Simulation summary

Task: estimate the r2SCAN result for V_O + F near the interface of a-SiO2 on a-InGaZnO4 (model 2) (a-InGaZnO4 side of interface 2, d = 2.1 Å) (remark: one site in one model; a lower structure may be missing; not checked against measurements).
Answer: energy to release F to an interstitial site 7.0 Å into amorphous InGaZnO4, Fermi level at the VBM of amorphous InGaZnO4 1.11 eV